Q: What does GGA-PBEsol give for ordered Cs0.5Na0.5PbI3 (No. 123)?
A: The mean electron mass is 0.16 m_e.

Q: What does GGA-PBEsol give for ordered InGa0.5Al0.5S3 (No. 146)?
A: The mean electron mass is 0.11 m_e.

Q: What does WC give for Zr2HfSiO8 (No. 8)?
A: The mean electron mass is 0.94 m_e.

Q: What does DFT-LDA give for BiSeCl (No. 62)?
A: The mean electron mass is 0.29 m_e.

Task: estimate the GGA-PBE result for ordered NaTa0.5Nb0.5O3 (No. 146) (+1% biaxial strain in the (0001) plane) (remark: doubtful).
Answer: mean electron mass 3.01 m_e

Q: What does GGA-PBE give for MgSiO3 (No. 12) (+1.5% biaxial strain in the (001) plane)?
A: The mean electron mass is 0.43 m_e.

Q: What does GGA-PBEsol give for AlGaInAs3 (No. 8)?
A: The mean electron mass is 0.04 m_e.

Q: What does r²SCAN give for RbAsF6 (No. 148)?
A: The mean electron mass is 0.86 m_e.

Task: estimate the rev-vdW-DF2 result for ordered In0.5Ga0.5N (No. 166) (remark: doubtful: the gap is so narrow that the bands may be inverted).
Answer: mean electron mass 0.38 m_e

Q: What does GLLB-SC give for a sheet of PbS?
A: The mean electron mass is 0.18 m_e.

Q: What does GLLB-SC give for a 2D sheet of Sn3SO6?
A: The mean electron mass is 0.53 m_e.

Task: estimate the DFT-LDA result for chalcopyrite AlCuS2.
Answer: mean electron mass 0.19 m_e
Experimentally, it has an electron mass of 0.12 m_e (single crystal, exciton reflectivity analysis).

Task: estimate the r²SCAN result for Ti2LaNaO6 (No. 123) (on the lattice of NaLaZr2O6) (remark: doubtful).
Answer: mean electron mass 0.79 m_e

Q: What does GLLB-SC give for ordered Mg0.5Cd0.5Se0.75Te0.25 (No. 25)?
A: The mean electron mass is 0.17 m_e.

Task: estimate the GGA-PBE result for ordered Si0.5Ge2.5N4 (No. 82) (-2% biaxial strain in the (001) plane).
Answer: mean electron mass 0.25 m_e

Q: What does r²SCAN+rVV10 give for Ge3Hf3N8 (No. 5)?
A: The mean electron mass is 0.61 m_e.

Q: What does rSCAN give for CuLiCl2 (No. 123)?
A: The mean electron mass is 0.32 m_e.

Q: What does r²SCAN give for KGeI3 (No. 221)?
A: The mean electron mass is 0.09 m_e.

Task: estimate the r²SCAN result for HfSiO4 (No. 65) (at 6 GPa).
Answer: mean electron mass 0.58 m_e

Q: What does GGA-PBEsol give for ordered Sr0.5Ca0.5GaHF4 (No. 139) (remark: doubtful)?
A: The mean electron mass is 3.17 m_e.

Q: What does GGA-PBEsol give for Hf3Si3N8 (No. 159)?
A: The mean electron mass is 1.61 m_e.

Task: estimate the MS2 result for ordered Hf0.5Zr0.5S2 (No. 125).
Answer: mean electron mass 0.55 m_e

Q: What does r²SCAN give for ordered AlP0.25As0.75 (No. 160)?
A: The mean electron mass is 0.32 m_e.

Task: estimate the GGA-PBE result for HfSiC2 (P63mc).
Answer: mean electron mass 0.52 m_e

Q: What does GGA-PBEsol give for HfGe2SiO8 (No. 65) (+1.2% uniaxial strain along [010])?
A: The mean electron mass is 0.33 m_e.

Q: What does r²SCAN give for MgGeO3 (No. 8) (+1% uniaxial strain along [100], other dimensions held)?
A: The mean electron mass is 0.30 m_e.

Q: What does GGA-PBEsol give for ordered Sn0.5GeSi1.5N4 (No. 6) (at 15 GPa)?
A: The mean electron mass is 0.42 m_e.

Q: What does GGA-PBEsol give for Zr3TiO8 (P4/mmm) (remark: doubtful)?
A: The mean electron mass is 1.43 m_e.

Task: estimate the GGA-PBE result for HfLi8O6 (No. 148) (+2% uniaxial strain along [0001]).
Answer: mean electron mass 1.55 m_e

Q: What does PBE+SOC give for rock-salt BaO (Fm-3m) (at 1 GPa)?
A: The mean electron mass is 0.51 m_e.
Measurements on BaO (phase not stated) at ambient pressure find an electron mass of 0.59 m_e (600 K, Hall mobility).

Q: What does GGA-PBEsol give for MnCdCaO4 (No. 107) (remark: doubtful)?
A: The mean electron mass is 0.39 m_e.

Task: estimate the GGA-PBE result for MgAlInO4 (No. 160) (+3% shear strain between [11-20] and [0001]).
Answer: mean electron mass 0.30 m_e